r²SCAN predicts that Sr2AgSn3 [Pmm2] has a heat of formation of -0.55 eV atom⁻¹.

r²SCAN predicts that Pd8ZnAl2 [#12] has a density of states at the Fermi level of 0.34 per eV per atom.

r²SCAN predicts that Sc8IrGa3 [#186] has a heat of formation of -0.66 eV atom⁻¹.

r²SCAN gives W3Mo5 [#65] a shear modulus of 141 GPa, a tensile modulus of 363 GPa, a Poisson's ratio ν of 0.29, a mass density of 13.6 g cm⁻³, an incompressibility K of 290 GPa and a universal elastic anisotropy index of 0.14.

r²SCAN predicts that AgAu4Sn [#12] has a heat of formation of -0.03 eV atom⁻¹.

r²SCAN predicts that La3Ni2Si4 [C2/m] has a minimum nickel–silicon bond distance d_min of 2.28 angstrom, a shortest La–La distance of 3.08 angstrom and a minimum lanthanum–silicon bond distance d_min of 3.11 angstrom.

r²SCAN predicts that CoIr3 [#166] has a real relative permittivity (n² − k²) at 633 nm of -25 and an Im(ε) at 633 nm of 32.

r²SCAN predicts that Sc4Pt2Cu [#166] has a Sc 3d electron count per atom (filled states) of 1.8, an occupied Sc 3d band centre relative to EF of -2.27 eV, a Pt 5d electron count per atom (filled states) of 9.0, an occupied Pt 5d band centre relative to EF of -4.12 eV, a Cu 3d electron count per atom (filled states) of 9.7 and an occupied Cu 3d band centre relative to EF of -3.24 eV.

r²SCAN predicts that Ba4Pd3Si [#25] has an elastic constant C11 of 53.8 GPa, an elastic constant C12 of 22.9 GPa, an elastic constant C13 of 20.2 GPa, an elastic constant C22 of 51.4 GPa, an elastic constant C23 of 27.2 GPa and an elastic constant C33 of 28.0 GPa.

r²SCAN gives Au3SnP7 [#11] an elastic constant C44 of 43.6 GPa, an elastic constant C55 of 39.3 GPa, an elastic constant C66 of 58.5 GPa, an elastic constant C15 of 17.4 GPa, an elastic constant C25 of -14.4 GPa and an elastic constant C35 of 3.2 GPa.

r2SCAN+U gives CsV(SO4)2 [R-3] a valence-band effective DOS at 300 K of 6.5e+20 per cm³, a spacing between the uppermost valence band and the next one of like spin of 0.10 eV and an energy separation between the spin-up and spin-down valence-band maxima of 1.54 eV.

r2SCAN+U gives Sr3Mn2GaO9 [P-3m1] an ωp of 1.78 eV, a √⟨v_F²⟩ of 2.53 ×10⁵ m/s, a ρ0λ product of 41.7 ×10⁻¹⁶ Ω m², a lowest Drude plasma frequency of 1.72 eV, a plasma frequency along the direction where it is highest of 1.81 eV and a ρλ along the most favorable axis of 40.6 ×10⁻¹⁶ Ω m².

r2SCAN+rVV10 gives SbTe5 [#10] a density of states at the Fermi level of 0.46 per eV per atom.

r²SCAN gives parsonsite (Pb2UO2(PO4)2) a Pb 6s electron count per atom (filled states) of 1.9, a Pb 6s-band center vs. VBM (occupied states) of -4.85 eV, a Pb 6p electron count per atom (filled states) of 0.8, a Pb 6p-band center vs. VBM (occupied states) of -3.22 eV, a U 6d electron count per atom (filled states) of 1.7 and a U 6d-band center vs. VBM (occupied states) of -3.85 eV.

r²SCAN predicts that KGeIO6 [#149] has a Vzz(K) of -2.69 ×10²¹ V/m², an asymmetry parameter η of the K EFG tensor of 0.00, a modulus of the potassium nuclear quadrupole coupling e²Qq/h of 3.92 MHz, a frequency of the uppermost K NQR line of 1.96 MHz, a Vzz(Ge) of 1.54 ×10²¹ V/m² and an asymmetry parameter η of the Ge EFG tensor of 0.00.

r²SCAN predicts that Sc6IrGa3 [#11] has a Sc 3d electron count per atom (filled states) of 1.9, an occupied Sc 3d band centre relative to EF of -1.82 eV, an Ir 5d electron count per atom (filled states) of 8.0, an occupied Ir 5d band centre relative to EF of -3.16 eV, a Ga 4s electron count per atom (filled states) of 1.2 and an occupied Ga 4s band centre relative to EF of -6.61 eV.